At the ωB97X-D3(BJ) level, gaseous AsCl2(hmds)⁺ (doublet, cation of: (bis(trimethylsilyl)amino)dichloroarsine) shows a Hirshfeld atomic charge of As of 0.46 e, a charge on each chlorine atom by Hirshfeld partitioning of -0.02 e, a stockholder charge on the hexamethyldisilazide ligand of 0.57 e, a Hirshfeld spin population ρ_spin(As) of 0.05, a minimum Hirshfeld atomic spin population ρs(Cl) of 0.00 and a highest Cl Hirshfeld spin population of 0.08.